First-principles data

We ran r2SCAN on a Ga atom (bonded to 4 O; 3.11 Å from the defect) at interstitial H (charge +1; as a hydroxyl; nearest metals Zn at 2.3 Å, Ga at 2.4 Å, Zn at 2.8 Å, Ga at 3.0 Å and Ga at 3.1 Å) in amorphous gallium zinc oxide with an atomic Ga:Zn ratio of 2:1 (remark: not checked against measurements; a learned potential made the glass; without the cell's charged background, about 0.2 eV higher per unit of positive charge; with the core hole its sign may differ) and found that its initial-state Ga 1s binding energy relative to the average for gallium in the defect-free film is 0.18 eV and its defect-induced initial-state shift in the Ga 1s binding energy of the same atom is 0.02 eV.
When P21/c Hf$_{0.5}$Zr$_{0.5}$O$_2$ with 6.25% of the cations replaced by Mg, charge-balanced by O vacancies at 3.12% site concentration (ε$_{xx}$ = ε$_{yy}$ = 0% referred to the polar phase's (001) plane, this phase's own lowest-energy orientation, one SQS realization, Hf$_{15}$Zr$_{15}$Mg$_2$O$_{62}$) is calculated with r²SCAN+rVV10 (remark: not checked against measurements), the energy relative to the polar o-phase (Pca2_1) film is -32.6 meV per formula unit.
When Be and Ti co-doped wurtzite GaN (4.17% and 4.17% of cation sites, respectively) (σ = 0, Ga$_{44}$Be$_2$Ti$_2$N$_{48}$ SQS (one configuration), homogeneous P reversal, wurtzite → h-BN-like → inverted wurtzite) is calculated with r²SCAN+rVV10 (remark: not checked against measurements), the ΔE$_{sw}$ (switching barrier) is 435.5 meV per formula unit, the energy difference between the reversed and initial states at fixed dopant positions is -0.8 meV per formula unit and the spontaneous polarization P$_s$ (half the switched charge along c) is 134.5 μC cm⁻².
When an added F atom (bonded to 1 Ge at 1.73 Å; 0.7 Å into the amorphous GeO2 from the interface) at a Ge dangling bond (backed by two Ge and one O) with added F (charge 0; 0.1 Å into the Ge from the interface) in a stack of GeO2 on Ge(001) is calculated with r²SCAN ΔSCF on HSE06 geometries (remark: atoms' shifts narrowly missed their lab check; one small model of the interface), the Ge-VBM-referenced F 1s binding energy E$_b$ with single-line calibration to experiment is 684.17 eV.
When an interfacial N-vacancy–Cl complex in the coherently strained Al$_{0.25}$Ga$_{0.75}$N/GaN(0001) heterostructure (Al$_{0.25}$Ga$_{0.75}$N/GaN interface 1, gallium-polar (0001) orientation of the GaN, 1.6 Å into the GaN) is calculated with r2SCAN (remark: one site in one model; not checked against measurements), the passivation reaction energy relative to Cl$_2$ molecules, with the Fermi level at GaN midgap (negative if exothermic) is -1.38 eV and the reaction energy for defect + HCl → passivated defect + 1/2 H$_2$ (negative if exothermic), Fermi level at midgap of GaN is -0.41 eV.
When the reaction AlH2(N(CH3)2)* → AlH(N(CH3)2)* + H* on Al-terminated Ni2Al3(10-11) is calculated with rev-vdW-DF2 (remark: this method puts whole depositions too far uphill), the reaction energy for separately adsorbed reactants and products is 0.10 eV.
We ran optB88-vdW//rev-vdW-DF2 on AlCpCl2* dissociating to AlCpCl* + Cl* on the mixed Al/Co termination of CoAl(110) (remark: the same calculation in rev-vdW-DF2 missed its lab check; an adsorbate's ring lies on the surface, and has nearly left its metal) and found that its forward activation barrier from the adsorbed reactant is 0.10 eV.
We ran PBEsol on Ru at the Σ9 (111)/(-1-15)[1-10] asymmetric tilt grain boundary in fcc Cu (1.0 solute atoms per nm²) (remark: the same calculation in r2SCAN missed its lab check; a lower structure may exist) and found that its ΔE$_{seg}$ of the lowest-energy segregation site vs. the most stable bulk Cu site (negative = favourable) is -0.15 eV.
When the aqueous equilibrium [TiF(H2O)5]²⁺ ⇌ [TiF(OH)(H2O)4]⁺ + H⁺ is calculated with r²SCAN-D4/SMD//B3LYP-D4 with no outer waters and a literature proton hydration energy (remark: the same calculation in ωB97M-V/SMD missed its lab check; the method's mean absolute error on like measurements is 4.0 log units), the −log₁₀ K$_a$ (T = 25 °C) is 1.2.
When the aqueous cleavage of the Si-N bond of Si(NH2)3-NH2 (a cluster model of silicon nitride) by OH⁻ (6 further explicit waters, etchant at 1 mol/L, associative path) is calculated with ωB97M-V/C-PCM//B3LYP-D4 (remark: this method missed its lab check; the change with temperature is unreliable; ωB97M-V's Si-N barriers are far below those from measured etch rates), the lg(k/s⁻¹) per bond from Eyring theory at 80 °C and c(etchant) = 1 mol/L is 0.8.
When one impact of a neutral 50 eV Ar atom on amorphous SiO2 with 2.1 OSiMe3 and 2.1 OH per nm² (incident along the normal, on a line that passes 1.65 Å from H 1.5 Å above the top and 0.92 Å from O 1.2 Å below the top, slab at 0 K, depths below the host's highest atom, negative above it) is calculated with r²SCAN molecular dynamics (remark: the total energy wasn't well conserved; one trajectory, not a mean; a learned potential made the glass), the ΔPE at 26.2 fs is 7.26 eV, the ΔPE at 29.8 fs is 11.69 eV, the ΔPE at 73.1 fs is 19.73 eV, the ΔPE at 162.6 fs is 22.48 eV, the ΔPE at 278.9 fs is 19.30 eV and the ΔPE at 393.7 fs is 16.78 eV.
When one O atom on free-standing monolayer h-BN with a four-atom hole (one N and its three neighbours) whose 6 rim atoms are replaced by O (atom at the site where it lands) is calculated with HSE06-D3(BJ) on r²SCAN+rVV10 geometries (remark: bonds of the sheet break open), the theoretical band gap at Γ for a periodic sheet of 68 atoms is 5.84 eV.
We ran r²SCAN with HSE06 band edges on arsenic substituting for nitrogen ($\mathrm{As_{N}}$) in Al$_7$BN$_8$ [Cm] (ordered alloy, Wyckoff position 2a, neighbors: 1 B + 3 Al, mean distance 1.83 Å) (remark: a charge may not be stable; the host's gap may be too narrow) and found that its (2+/+) charge transition level above the VBM is 1.42 eV, its (2+/+) charge transition level below the CBM is 3.66 eV, its (+/0) charge transition level above the VBM is 1.44 eV and its donor ionization energy (+/0) is 3.65 eV.
We ran BEEF-vdW on rev-vdW-DF2 geometries on an ordered monolayer of the sulfonic acid C8H18O3S (R-SO3H → RSO3* + H*, R = octyl, H* on a surface anion) on unmodified MgO (100) surface (remark: this kind of calculation missed its lab check) and found that its packing density with the lowest energy per molecule among 3.25, 3.79 and 4.55 is 3.25 molecules/nm².
When the formation of Ni(SiCl$_3$)Cl from NiCl$_2$ and SiCl$_2$ via gas-phase insertion is calculated with PW6B95-D3(BJ)//ωB97X-D3(BJ) (remark: the same calculation in ωB97M-V missed its lab check on activation energies; spin-contaminated), the 298 K activation enthalpy for the singlet channel measured from the separated-reactant asymptote is -30.1 kJ/mol.
When a C atom (bonded to 3 H and C; one of 2 alike) of intact adsorbed HNEt2 on clean (0001)-oriented α-Al$_2$O$_3$ surface (surface coverage 0.73 nm⁻²) is calculated with PBEsol ΔSCF on r²SCAN+rVV10 geometries, the binding energy E$_b$ of the carbon 1s level with respect to the vacuum level of the surface without adsorbates (calibrated to one measured line) is 290.21 eV.